DFT results

* Co4In3Sn2Sb (P3m1): PET-OMat-S (machine-learned potential) enthalpy of formation 0.1 eV/atom